Cp adsorbed on Ru(10-15); rev-vdW-DF2; d_min(C–Ru), adsorbate C to surface Ru 2.14 angstrom; longest intra-adsorbate C-C bond length 1.48 angstrom